compound; space group; functional; formation energy [eV per atom]
AsO4Sc; I4_1/a; DFT (PBEsol); -2.3
SrPt3Cu2; P6/mmm; DFT (PBEsol); -0.5